DFT results

formula & symmetry & system & functional & remark & result \\
\hline
CsZnBiF₆ & P312, #149 & ε_biax = -0.5% in the (101̄0) plane & r2SCAN & - & lattice constant c 6.324 Å; density 4.612 g/cm³; mean distance to the nearest neighbour 2.177 Å; shortest distance from Zn to its first shell of neighbours 2.043 Å; longest distance from Zn to its first shell of neighbours 2.046 Å; strain normal to the (10-10) plane 0.588 % \\
L1₂-ordered Pt₃Ag & - & uniaxially strained by +1.6% along [001] & HSE06 & - & lowest optical phonon at the zone centre (negative if imaginary) 121.1 cm⁻¹ \\
Pb₄CdS₃Se₂ & R3m, #160 & - & r2SCAN & doubtful & mean electron effective mass 0.18 m_e \\
ordered P₂Se₀.₅S₀.₅ & P1̄, #2 & - & r²SCAN+D4+SOC & doubtful: it includes the strain energy of another functional's geometry & energy of mixing from P2Se and P2S in the C2/m structure -1.765 meV/atom \\
AlVO₄ & C2/m, #12 & - & r²SCAN-L & - & calculated band gap 2.34 eV \\
TaPdSi & P-62m & on the lattice of ZrPdSi & r²SCAN+rVV10 & - & calculated band gap 0.00 eV \\
Sr₂ZnCd₃Ga₂Si₂ & C2, #5 & - & HISS & - & calculated band gap 0.00 eV \\
BiNbO₄ & Cmc2₁, #36 & - & HISS & doubtful & mean electron effective mass 0.94 m_e \\
La₂FeCoO₆ & R3̄, #148 & - & HSE06 & - & volume 11.4 Å³/atom \\
Mg₂PbGeAs₄ & I4̄, #82 & - & r2SCAN & - & mean electron effective mass 0.07 m_e \\
CsLi₂Sb & Pmmn, #59 & - & r2SCAN & doubtful & hole mass (harmonic mean over directions) 0.401 m_e \\
MgCd2PClI2 & Pm & - & PBEsol & - & volume 32.5 Å³/atom \\